First-principles data

[HSE06] Ti-Cr-Rh compound Ti5CrRh4 (space group P4/mmm), (110) facet, slab thickness = 4.2 Å (remark: doubtful: it includes the strain energy of another functional's geometry): surface energy = 2.11 J/m²
[PBEsol] Ti-Ni compound TiNi8 (space group I4/mmm), (110) facet, slab thickness = 15.8 Å: surface energy = 2.61 J/m²
[r2SCAN] stannite-type CuZn2InS4(100) slab, slab thickness = 13.6 Å: surface energy = 1.06 J/m²
[HSE06] CaCu2GeSe4 (space group I-42m), (100) surface, 6.1 Å film: surface energy = 0.56 J/m²
[LDA] YFeF6 (yttrium iron fluoride) (space group Fm-3m), (001) facet, slab thickness = 12.3 Å (remark: doubtful: it includes the strain energy of another functional's geometry): surface energy = 0.66 J/m²
[LDA] Mg-Zr-Ir-In compound MgZrIrIn (space group F-43m), (110) facet, slab thickness = 9.3 Å (remark: doubtful: it includes the strain energy of another functional's geometry): surface energy = 1.90 J/m²
[r2SCAN] SrPtZn (space group P-62m), (10-10) surface, 12.5 Å film: surface energy = 0.86 J/m²
[PBEsol] ordered In1.5Al0.5O3(11-20) slab (space group P-6m2), slab thickness = 5.1 Å: surface energy = 1.17 J/m²